Simulation summary

Our DFT code (LDA) predicts that Sb in Ag at 310 °C and +0.6 GPa (remark: positive pressure is hydrostatic tension) has an E_bind(sol–vac) of 0.386 eV, an energy barrier for exchange of 0.534 eV, a lattice relaxation volume of the solute of 7.70 Å³ and a log10 impurity diffusivity [cm^2/s] of -15.37. VASP (PBE) gives Sb impurity in Cu at 540 °C an E_bind(sol–vac) of 0.511 eV, a lattice relaxation volume of the solute of 12.3 Å³, a solute diffusion activation energy of 1.40 eV and a log10 impurity diffusivity [cm^2/s] of -10.70.